Calculated properties

Compound & System & Method & Remark & Peak total electron-impact ionization cross section [Å²] \\
\hline
gaseous TeEtCl & name: chloro(ethyl)tellurium & binary-encounter-Bethe (BEB) theory on G0W0 levels//ωB97X-D3(BJ) & this method missed its lab check & 15.1 \\
gaseous HCOOH & name: formic acid & binary-encounter-Bethe (BEB) theory on G0W0 levels//ωB97X-D3(BJ) & this method missed its lab check & 5.42 \\